First-principles data

According to r2SCAN, orthorhombic WCrGe2Si2 (Amm2) (+2% biaxial strain parallel to (100)) has a density of states within about 0.2 eV of the Fermi level of 0.102 states/eV per atom, an energy relative to the unstrained cell of 15.29 meV/atom and a mean in-plane stress, positive in tension of 8.616 GPa. According to PBE+U, WTiO4 (P-6m2) (on the lattice of WMoO4) (remark: doubtful) has a density of states within about 0.2 eV of the Fermi level of 0.121 states/eV per atom.